Calculated properties

[r2SCAN meta-GGA] AgFe4Hf (F-43m): bulk modulus B = 152 GPa
[PET-OMat-S (machine-learned potential)] ZnNi2Y (Pmma): bulk modulus B = 93 GPa
[PET-OMat-S (machine-learned potential)] Ag2LiSbSe4 (P-42m): bulk modulus B = 10 GPa
[MACE-MPA-0 (machine-learned potential)] Ca2Ni3CuGaSi (P3m1): bulk modulus B = 68 GPa
[DFT (PBEsol)] GaIr7 (Fm-3m): bulk modulus B = 350 GPa
[DFT (PBEsol)] Sc4Ag2CuAl (R-3m): bulk modulus B = 91 GPa
[HSE06 hybrid DFT] Rh3AgCu2Al2 (Pmmm): bulk modulus B = 178 GPa
[r2SCAN meta-GGA] Cr4WNb5 (P4/mmm): bulk modulus B = 219 GPa